DFT results

In-Ga-Zn oxide (amorphous, 1:3:2 metal atomic ratio), Zn atom (bonded to 4 O; 2.93 Å from the defect) at interstitial H (charge +1; as a hydroxyl; nearest metals Ga at 2.4 Å, Zn at 2.5 Å, Zn at 2.8 Å, Zn at 2.9 Å and Zn at 2.9 Å) / HSE06 on r2SCAN geometries (remark: such values missed their lab check; a learned potential made the glass) / quadrupole coupling C_Q of ⁶⁷Zn: -18.6 MHz
the coincidence interface of Al3Sc(111) with Si-terminated 3C-SiC(111), matched at 4:13 surface cells, rotated by 13.9°, SiC strained by 4.1% and 4.1% / r2SCAN+rVV10 (remark: not checked against measurements; an idealized interface; the partner is strained, as a thick film wouldn't be) / work of cleaving inside the Al3Sc, leaving its interfacial layer attached: 2.60 J/m²
zincblende Si0.5Ge0.5, zinc interstitial, alloy with ordered site occupancies, energetically preferred defect structure taken separately for each charge / HSE (remark: not checked against measurements) / change in formation energy at a hydrostatic volume change of -1.5% (charge +1, Fermi level at the valence band top): 112 meV / change in formation energy at a hydrostatic volume change of +1.5% (charge +1, Fermi level at the valence band top): -108 meV / change in formation energy at -2% biaxial strain in the (001) plane (charge +1, Fermi level at the valence band top): 279 meV / change in formation energy at +2% biaxial strain in the (001) plane (charge +1, Fermi level at the valence band top): -25 meV / change in formation energy at -1% strain under uniaxial stress along [110] (charge +1, Fermi level at the valence band top): 115 meV / change in formation energy at +1% strain under uniaxial stress along [110] (charge +1, Fermi level at the valence band top): -6 meV
gaseous WO2Me, name: methyldioxotungsten / ωB97M-V//ωB97X-D3(BJ) / W 5d share of the orbital emptied by vertical ionization: 55 % / W 6s share of the orbital emptied by vertical ionization: 24 % / O 2p share of the orbital emptied by vertical ionization: 14 % / share of the orbital emptied by vertical ionization that lies outside the free atoms' occupied shells: 6 % / root-mean-square radius of the orbital emptied by vertical ionization: 1.4 Å
t-phase HfO2 (P42/nmc) with 6.25% La (cation-site basis) and 1.56% compensating O vacancies (O-site basis), epitaxial constraint: polar phase (001), biaxial strain -2%, orientation of lowest energy for this phase, 1 SQS, Hf30La2O63 / r2SCAN+rVV10 (remark: not checked against measurements; the tetragonal cell is distorted, and is tetragonal only on average) / mean optical permittivity: 4.71
oxygen interstitial close to the amorphous Al2O3/amorphous InGaZnO4 interface, 3.9 Å into the amorphous InGaZnO4 from interface 1, bonded to 1 Ga + 2 O at charge +2, bonded to 1 Ga + 2 In at charge -2 / HSE (remark: one site in one model; the glass itself may hold the carrier; this method missed its lab check; includes rebonding) / mass-weighted displacement ΔQ between the charge states (0/-2): 15.4 amu^½ Å
lutetium carbide Lu4C7 (space group P2_1/c), geometry optimized at the r²SCAN level, axis convention a < c < b / r2SCAN+SOC + Boltzmann transport with a constant relaxation time (remark: the same calculation in r2SCAN missed its lab check on Hall coefficients for a constant mean free path; its Fermi surface is small, so slight doping could change this greatly; it has a gap, or nearly one, in some functional, so may be no metal; the mean Hall coefficient's sign depends on the scattering that is assumed; so anisotropic that a polycrystal's value can lie far from the mean) / ordinary weak-field Hall coefficient at 295 K (negative if electron-like) (averaged over directions): -44.6 ×10⁻¹⁰ m³/C
hexagonal GaN, titanium interstitial, M_tot = 0 μ_B at q = +4, M_tot = 1 μ_B at q = +3 / r²SCAN / mass-weighted displacement ΔQ between the charge states (+4/+3): 2.00 amu^½ Å / largest displacement of an atom between the charge states (+4/+3): 0.18 Å